{"compound": "Lu2Cu2S2TeSe", "space_group": "Cm", "method": "r2SCAN", "lowest optical-branch frequency at the BZ center (negative for an imaginary mode) [1/cm]": 59.37}
{"compound": "NbVO5", "space_group": "Pmn21", "system": "(001) biaxial strain, ε = +0.8%", "method": "r2SCAN", "lowest optical-branch frequency at the BZ center (negative for an imaginary mode) [1/cm]": 33.18, "mean electronic dielectric constant ε∞": 4.987, "mean long-wavelength refractive index": 2.233}
{"compound": "α-ThSi2-type LaGe2", "space_group": "I41/amd", "method": "HSE06", "lowest optical-branch frequency at the BZ center (negative for an imaginary mode) [1/cm]": 64.30}
{"compound": "AgPdP", "space_group": "F-43m", "method": "PBEsol", "lowest optical-branch frequency at the BZ center (negative for an imaginary mode) [1/cm]": 131.5, "electron-phonon interaction constant lambda": 0.604, "electron MFP at room temperature [nm]": 4.569}
{"compound": "B2 NiAl", "space_group": "Pm-3m", "system": "+2.25% shear strain between [001] and [110]", "method": "PET-OMAD-S (machine-learned potential)", "lowest optical-branch frequency at the BZ center (negative for an imaginary mode) [1/cm]": 281.8}
{"compound": "NbAsS", "space_group": "Immm", "system": "-3% strain applied along the [001] axis", "method": "SevenNet-0 (machine-learned potential)", "lowest optical-branch frequency at the BZ center (negative for an imaginary mode) [1/cm]": 73.29}
{"compound": "In3AlAs4", "space_group": "P3m1", "method": "r2SCAN", "lowest optical-branch frequency at the BZ center (negative for an imaginary mode) [1/cm]": 38.25}
{"compound": "CuAlSe2", "space_group": "P42/m", "system": "(001) biaxial strain, ε = +0.75%", "method": "HSE06", "lowest optical-branch frequency at the BZ center (negative for an imaginary mode) [1/cm]": 56.42}
{"compound": "CsCoS2", "space_group": "Immm", "method": "PBEsol", "lowest optical-branch frequency at the BZ center (negative for an imaginary mode) [1/cm]": 31.24}
{"compound": "Ge2SSe", "space_group": "I41/amd", "method": "PBEsol", "lowest optical-branch frequency at the BZ center (negative for an imaginary mode) [1/cm]": -99.13}
{"compound": "Os3As2", "space_group": "P-3m1", "method": "PBEsol", "lowest optical-branch frequency at the BZ center (negative for an imaginary mode) [1/cm]": 91.53}
{"compound": "Ga4CN2O", "space_group": "I-42m", "method": "PBEsol", "lowest optical-branch frequency at the BZ center (negative for an imaginary mode) [1/cm]": 164.2, "κl,avg (300 K) [W/m·K]": 52.49, "in-plane (⊥ c) lattice thermal conductivity at room temperature [W/m·K]": 51.99, "c-axis κ_lat at room temperature [W/m·K]": 53.48, "κl,avg (300 K, no isotope scattering) [W/m·K]": 54.43}
{"compound": "Cu3N", "space_group": "Pm-3m", "system": "+2.4% biaxial strain in the (110) plane", "method": "r2SCAN", "lowest optical-branch frequency at the BZ center (negative for an imaginary mode) [1/cm]": 86.40}
{"compound": "GdVO4", "space_group": "P4/nbm", "system": "-3% uniaxial strain along [110]", "method": "r2SCAN", "lowest optical-branch frequency at the BZ center (negative for an imaginary mode) [1/cm]": 105.8}
{"compound": "WRuAl", "space_group": "I4mm", "method": "PBEsol", "lowest optical-branch frequency at the BZ center (negative for an imaginary mode) [1/cm]": 209.9, "phonon-limited basal-plane resistivity at room temperature [micro-ohm cm]": 13.88, "c-axis electron-phonon resistivity at room temperature [micro-ohm cm]": 16.54, "electron-phonon interaction constant lambda": 0.353, "electron MFP at room temperature [nm]": 10.52}
{"compound": "SrPd", "space_group": "R-3m", "method": "HSE06", "lowest optical-branch frequency at the BZ center (negative for an imaginary mode) [1/cm]": 66.61}
{"compound": "Ba2Ca2SiGeTe8", "space_group": "Pm", "method": "PBEsol", "lowest optical-branch frequency at the BZ center (negative for an imaginary mode) [1/cm]": -49.12}
{"compound": "PbS", "space_group": "R3m", "method": "vdW-DF-C09", "lowest optical-branch frequency at the BZ center (negative for an imaginary mode) [1/cm]": 35.00}
{"compound": "SrLa2S2F4", "space_group": "I4/mmm", "system": "(001) biaxial strain, ε = -1%", "method": "HSE06", "lowest optical-branch frequency at the BZ center (negative for an imaginary mode) [1/cm]": 73.52}
{"compound": "BeAg2GeTe3Se", "space_group": "P1", "method": "PET-OMAD-S (machine-learned potential)", "lowest optical-branch frequency at the BZ center (negative for an imaginary mode) [1/cm]": 28.04}
{"compound": "Ti6Zn2C", "space_group": "P-62m", "method": "PBEsol", "lowest optical-branch frequency at the BZ center (negative for an imaginary mode) [1/cm]": 56.34}
{"compound": "Rb3RhH6", "space_group": "Fm-3m", "system": "-1.6% uniaxial strain along [110]", "method": "PBEsol", "lowest optical-branch frequency at the BZ center (negative for an imaginary mode) [1/cm]": 75.76, "mean electronic dielectric constant ε∞": 3.569, "mean long-wavelength refractive index": 1.889}
{"compound": "Sn3TeSe5", "space_group": "R3", "system": "(0001) biaxial strain, ε = +1.5%", "method": "LDA", "lowest optical-branch frequency at the BZ center (negative for an imaginary mode) [1/cm]": 57.08}
{"compound": "Ir2PdZn4", "space_group": "I4/mmm", "method": "PBEsol", "lowest optical-branch frequency at the BZ center (negative for an imaginary mode) [1/cm]": 45.70, "phonon-limited basal-plane resistivity at room temperature [micro-ohm cm]": 5.904, "c-axis electron-phonon resistivity at room temperature [micro-ohm cm]": 13.01, "electron-phonon interaction constant lambda": 0.124, "electron MFP at room temperature [nm]": 30.79}